Simulation summary

BaAs (P-6m2) (on the lattice of BaSb) was studied in PET-OMAD-S (machine-learned potential) (remark: without LO-TO splitting), where its highest optical phonon frequency at Γ equals 173 1/cm.

Within r²SCAN, Rh2RuCuZr8 (I4/mmm) (remark: without LO-TO splitting) is found to have a highest optical phonon frequency at Γ of 232 1/cm.

Al3InSb4 (I-42m) (+2% biaxial strain in the (100) plane) was studied in r²SCAN (remark: without LO-TO splitting), where its highest optical phonon frequency at Γ equals 321 1/cm.

Within PET-OMat-S (machine-learned potential), WTiAl10 (P312) (remark: without LO-TO splitting) is found to have a highest optical phonon frequency at Γ of 373 1/cm.